| formula | space group | functional | result |
|---|---|---|---|
| Cu4As6N12O | I-43m, cubic | DFT-PBEsol | density of states N(E) averaged over approximately EF ± 0.4 eV 0.597 states/eV per atom; spin polarization P close to the Fermi level -21.32 %; largest atomic spin magnetic moment 0.359 Bohr magnetons |
| BaPb3 | R-3m | optB88-vdW | density of states N(E) averaged over approximately EF ± 0.4 eV 0.527 states/eV per atom |
| Y5ScSb6 | C2/m | DFT-PBEsol | density of states N(E) averaged over approximately EF ± 0.4 eV 0.177 states/eV per atom |
| WSn3S4Se4 | R3m, rhombohedral | AM05 | density of states N(E) averaged over approximately EF ± 0.4 eV 0.442 states/eV per atom |
| C24H12Cl4N4O2S8 | P-1, triclinic | DFT (LDA) | density of states N(E) averaged over approximately EF ± 0.4 eV 0.075 states/eV per atom |
| MnPt3Ni12 | P4/mmm, tetragonal | BEEF-vdW | density of states N(E) averaged over approximately EF ± 0.4 eV 1.347 states/eV per atom; spin polarization P close to the Fermi level -43.50 %; largest atomic spin magnetic moment 3.309 Bohr magnetons |
| Ni3PdTe8 | C2/m | DFT-r2SCAN | density of states N(E) averaged over approximately EF ± 0.4 eV 0.491 states/eV per atom |
| MgNi2Te3 | P6_322, hexagonal | MGGAC | density of states N(E) averaged over approximately EF ± 0.4 eV 0.570 states/eV per atom |